## CrB-type YGe
r2SCAN results
⟨q_Bader⟩(Y): 1.53 e
⟨q_Bader⟩(Ge): -1.53 e

## Zr3Au5 (P4/mmm)
r2SCAN results
⟨q_Bader⟩(Zr): 1.73 e
⟨q_Bader⟩(Au): -1.04 e

## zirconium dichloride (ZrCl2) (No. 2)
r2SCAN+rVV10 results
⟨q_Bader⟩(Zr): 1.41 e
⟨q_Bader⟩(Cl): -0.71 e

## RuTlCsF6 (No. 44)
r2SCAN results
⟨q_Bader⟩(Cs): 0.95 e
⟨q_Bader⟩(Tl): 0.88 e
⟨q_Bader⟩(Ru): 2.19 e
⟨q_Bader⟩(F): -0.67 e

## NiV3O8 (C2)
r2SCAN+U results
⟨q_Bader⟩(Ni): 1.44 e
⟨q_Bader⟩(V): 2.27 e
⟨q_Bader⟩(O): -1.03 e

## AlMnCu2Se4 (No. 121)
r2SCAN results
⟨q_Bader⟩(Cu): 0.48 e
⟨q_Bader⟩(Mn): 1.13 e
⟨q_Bader⟩(Al): 2.20 e
⟨q_Bader⟩(Se): -1.07 e

## NaK3Po2 (No. 72)
r2SCAN+rVV10 results
⟨q_Bader⟩(K): 0.76 e
⟨q_Bader⟩(Na): 0.80 e
⟨q_Bader⟩(Po): -1.54 e

## CoSr3N3 (No. 176)
r2SCAN results
⟨q_Bader⟩(Sr): 1.42 e
⟨q_Bader⟩(Co): 0.74 e
⟨q_Bader⟩(N): -1.67 e

## CdB3O3(OH)5·H2O (No. 2)
r2SCAN+rVV10 results
⟨q_Bader⟩(Cd): 1.44 e
⟨q_Bader⟩(H): 0.63 e
⟨q_Bader⟩(B): 2.43 e
⟨q_Bader⟩(O): -1.46 e

## Rb4KPd3F12 (Im-3m)
r2SCAN results
⟨q_Bader⟩(Rb): 0.92 e
⟨q_Bader⟩(K): 0.88 e
⟨q_Bader⟩(Pd): 1.35 e
⟨q_Bader⟩(F): -0.72 e

## CaPbMnSe3 (Cmcm)
r2SCAN+rVV10 results
⟨q_Bader⟩(Ca): 1.48 e
⟨q_Bader⟩(Pb): 1.03 e
⟨q_Bader⟩(Mn): 0.99 e
⟨q_Bader⟩(Se): -1.17 e

## C15H10ClFO (No. 2)
r2SCAN+rVV10 results
⟨q_Bader⟩(C): 0.09 e
⟨q_Bader⟩(H): 0.09 e
⟨q_Bader⟩(O): -1.19 e
⟨q_Bader⟩(Cl): -0.24 e
⟨q_Bader⟩(F): -0.69 e

## Ba3Ti2MoO9 (C2/m)
r2SCAN+U results
⟨q_Bader⟩(Ba): 1.58 e
⟨q_Bader⟩(Ti): 2.36 e
⟨q_Bader⟩(Mo): 2.34 e
⟨q_Bader⟩(O): -1.31 e

## PrCeGeBr2 (No. 156)
r2SCAN+rVV10 results
⟨q_Bader⟩(Ce): 1.65 e
⟨q_Bader⟩(Pr): 1.70 e
⟨q_Bader⟩(Ge): -1.87 e
⟨q_Bader⟩(Br): -0.74 e

## ScPdAgGa (F-43m)
r2SCAN results
⟨q_Bader⟩(Sc): 1.61 e
⟨q_Bader⟩(Pd): -1.03 e
⟨q_Bader⟩(Ag): -0.60 e
⟨q_Bader⟩(Ga): 0.03 e

## Zn6Sc2Ge3 (No. 189)
r2SCAN results
⟨q_Bader⟩(Sc): 1.55 e
⟨q_Bader⟩(Zn): 0.03 e
⟨q_Bader⟩(Ge): -1.09 e